transition-state theory on rev-vdW-DF2//r²SCAN+rVV10 (no better than guessing on published processes) predicts that the initial uptake of bis(cyclopentadienyl)dimethylhafnium after the inhibitor bis(dimethylamino)dimethylsilane (100 Pa; a layer with a one-molecule gap in each cell wherever it stays) on bare W(110) versus amorphous Si3N4 with 4.3 NH2 and 4.3 NH per nm² (precursor at 10 Pa) (remark: this method missed its lab check on sticking probabilities; first steps on ideal surfaces, not a film's selectivity; one patch of a glass that a learned potential made; the slab has a lower form; this approach missed its lab check on selectivity; uptake on W(110) is rough) has a log10 of the ratio of the uptake rate on W(110) to that on Si3N4 at 150 °C of 9.5.